Calculated properties

1. InBiV₂O₈ in I4̄, superlattice with a 1 + 1 repeat: sX-LDA calculated band gap 2.59 eV
2. CsGdS2 in R-3m: HSE06 calculated band gap 2.75 eV
3. 3R-niobium diselenide in R3m: vdW-DF3-opt1 calculated band gap 0.00 eV; vs observed: NbSe2 (trigonal prismatic polymorph): band gap = 0 eV (a metal, no gap)
4. D022 niobium trialuminide: HSE06 calculated band gap 0.00 eV; vs observed: NbAl3 (phase not stated): band gap = 0 eV (metallic, no gap)
5. AgCu₂Br₄ in P4̄2m: r2SCAN calculated band gap 0.00 eV
6. Te₂Se, two-dimensional (2D) nanosheet, bilayer, one layer rotated by 180°, Te directly above Se: HSE06+D3 calculated band gap 0.58 eV
7. HfTiPd₆ in P4/mmm, superlattice with a 2 + 2 repeat: HSE06 calculated band gap 0.00 eV
8. TiTaRuCo₃ in R3m: HSEsol calculated band gap 0.00 eV
9. Pd₂TeSeS₂ in P2₁, superlattice with a 2 + 2 repeat: PBEsol calculated band gap 0.68 eV
10. NiPtAl4 in Pmmn, 2 + 2 superlattice: SCAN+rVV10 calculated band gap 0.00 eV
11. SiGeS₂Se₂ in C2/m, superlattice with a 2 + 2 repeat: HSE06+D3 calculated band gap 2.72 eV
12. Lu2H2ClI3 in P3m1: HSE06+D3 calculated band gap 4.05 eV